First-principles data

Q: What does PET-OMat-S (machine-learned potential) give for Nb2CoPd3 [#5]?
A: The cell volume per atom is 15.4 A^3/atom.

Q: What does HSE give for Ga4InAl2N7 [#160]?
A: The computed smallest direct gap is 2.994 eV.

Task: estimate the SCAN+rVV10 result for AuCd4 [I4/mmm].
Answer: D(E) averaged from about 0.2 eV below to about 0.2 eV above EF 0.260 states/eV per atom

Q: What does r²SCAN give for Ca2VO3 [#71] (+1.6% uniaxial strain along [010])?
A: The cell volume per atom is 12.4 A^3/atom.